First-principles data

Formula, System, Theory, Remark, Result
amorphous InGaZnO4 generated with a cooling rate of 270 K/ps, "In atom (bonded to 5 O and 1 H; to 6 O without the defect; 2.02 Å from the defect) at an O vacancy holding one H (charge -1; as H on metal; the missing O was bonded to 2 In and 1 Ga; nearest metals Zn at 1.5 Å, In at 1.9 Å, Zn at 2.1 Å, Zn at 2.6 Å and Ga at 3.0 Å)", DFT-r2SCAN, "such values missed their lab check, which had only other elements; a learned potential made the glass; metals trap two of the electrons, and in HSE06 such forms are almost never as stable as charge +1; includes a lasting rearrangement of the glass", ¹¹⁵In nuclear quadrupole coupling constant (C_Q) 190 MHz; asymmetry ηQ of the quadrupole coupling tensor 0.71
amorphous In-Zn mixed oxide with a molar In-to-Zn ratio of 1:3, "In atom (bonded to 5 O at 2.12 to 2.25 Å), defect-free quenched configuration #3", DFT-r2SCAN, "such values missed their lab check, which had only other elements; a learned potential made the glass", ¹¹⁵In nuclear quadrupole coupling constant (C_Q) 90 MHz; asymmetry ηQ of the quadrupole coupling tensor 0.72
amorphous oxide with a metal composition of In:Ga:Zn = 2:2:1, "In atom (bonded to 5 O at 2.04 to 2.35 Å), defect-free quenched configuration #6", HSE06 on r2SCAN geometries, "such values missed their lab check, which had only other elements; a learned potential made the glass", ¹¹⁵In nuclear quadrupole coupling constant (C_Q) -358 MHz
amorphous oxide with a metal composition of In:Ga:Zn = 1:2:1, "In atom (bonded to 5 O; 2.81 Å from the defect) at an O vacancy holding one H (charge +1; as H on metal; the missing O was bonded to 2 In and 1 Ga; nearest metals In at 2.0 Å, In at 2.1 Å, Ga at 3.0 Å, In at 3.3 Å and Zn at 3.3 Å)", DFT-r2SCAN, "such values missed their lab check, which had only other elements; a learned potential made the glass", ¹¹⁵In nuclear quadrupole coupling constant (C_Q) 298 MHz; asymmetry ηQ of the quadrupole coupling tensor 0.48
amorphous In-Ga mixed oxide with a molar In-to-Ga ratio of 3:1, "In atom (bonded to 5 O; to 4 O without the defect; 3.37 Å from the defect) at interstitial H (charge -1; as H on metal; nearest metals In at 1.8 Å, In at 1.9 Å, Ga at 3.1 Å, In at 3.2 Å and In at 3.4 Å)", LAK on r2SCAN geometries, "such values missed their lab check, which had only other elements; a learned potential made the glass; usually not the lowest form at this charge; includes a lasting rearrangement of the glass", ¹¹⁵In nuclear quadrupole coupling constant (C_Q) -419 MHz
amorphous In2O3, "In atom (bonded to 6 O at 2.03 to 2.26 Å), defect-free, quenched sample 1", DFT-r2SCAN, "such values missed their lab check, which had only other elements; a learned potential made the glass; the sign means little, as η is near 1", ¹¹⁵In nuclear quadrupole coupling constant (C_Q) 182 MHz; asymmetry ηQ of the quadrupole coupling tensor 0.92
amorphous oxide with a metal composition of In:Ga:Zn = 10:1:1, "In atom (bonded to 6 O at 2.09 to 2.28 Å), defect-free quenched configuration #4", r2SCAN with semicore states, "such values missed their lab check, which had only other elements; a learned potential made the glass", ¹¹⁵In nuclear quadrupole coupling constant (C_Q) 192 MHz
amorphous oxide with a metal composition of In:Ga:Zn = 3:1:2, "In atom (with a share of the trapped electrons; neighbours O at 2.12, 2.16, 2.25, 2.25 and 2.26 Å; nearest metal In at 2.82 Å; 2.38 Å from the defect) at an O vacancy holding one H (charge -1; as H on metal; the missing O was bonded to 3 In and 1 Zn; nearest metals Zn at 1.7 Å, In at 2.1 Å, In at 2.4 Å, In at 2.5 Å and In at 3.5 Å)", DFT-r2SCAN, "such values missed their lab check, which had only other elements; a learned potential made the glass; it may ionize in a larger cell; metals trap two of the electrons, and in HSE06 such forms are almost never as stable as charge +1", ¹¹⁵In nuclear quadrupole coupling constant (C_Q) 173 MHz; asymmetry ηQ of the quadrupole coupling tensor 0.74
amorphous In-Zn oxide (In:Zn = 5:1), "In atom (bonded to 6 O at 2.07 to 2.37 Å), defect-free, quenched sample 2", HSE06 on r2SCAN geometries, "such values missed their lab check, which had only other elements; a learned potential made the glass", ¹¹⁵In nuclear quadrupole coupling constant (C_Q) -173 MHz
amorphous In-Ga oxide (In:Ga = 1:1), "In atom (bonded to 5 O; 3.49 Å from the defect) at an O vacancy (charge 0; the missing O was bonded to 1 In and 2 Ga; nearest metals Ga at 1.5 Å, Ga at 1.6 Å, In at 2.3 Å, In at 3.5 Å and Ga at 3.6 Å)", LAK on r2SCAN geometries, "such values missed their lab check, which had only other elements; a learned potential made the glass; includes a lasting rearrangement of the glass", ¹¹⁵In nuclear quadrupole coupling constant (C_Q) -334 MHz
amorphous In-Zn oxide (In:Zn = 1:1), "In atom (bonded to 5 O; 2.26 Å from the defect) at an O vacancy (charge +2; the missing O was bonded to 4 In; nearest metals In at 2.1 Å, In at 2.3 Å, In at 2.6 Å, In at 2.7 Å and Zn at 3.0 Å)", DFT-r2SCAN, "such values missed their lab check, which had only other elements; a learned potential made the glass; includes a lasting rearrangement of the glass", ¹¹⁵In nuclear quadrupole coupling constant (C_Q) 145 MHz; asymmetry ηQ of the quadrupole coupling tensor 0.72
amorphous In-Zn oxide (In:Zn = 2:1), "In atom (with a share of the trapped electrons; neighbours O at 2.13, 2.17, 2.29 and 2.42 Å; nearest metal Zn at 2.65 Å; 2.53 Å from the defect) at interstitial H (charge -1; as a hydroxyl; nearest metals In at 2.5 Å, Zn at 2.6 Å, In at 2.7 Å, In at 2.9 Å and In at 2.9 Å)", DFT-r2SCAN, "such values missed their lab check, which had only other elements; a learned potential made the glass; it may ionize in a larger cell; metals trap two of the electrons, and in HSE06 such forms are almost never as stable as charge +1; includes a lasting rearrangement of the glass", ¹¹⁵In nuclear quadrupole coupling constant (C_Q) 304 MHz; asymmetry ηQ of the quadrupole coupling tensor 0.82